Computed values

With HSE06, we obtain for orthorhombic aluminum tungstate a calculated least direct gap of 6.18 eV, a calculated band gap with spin-orbit coupling of 6.09 eV and a calculated least direct gap with spin-orbit coupling of 6.13 eV.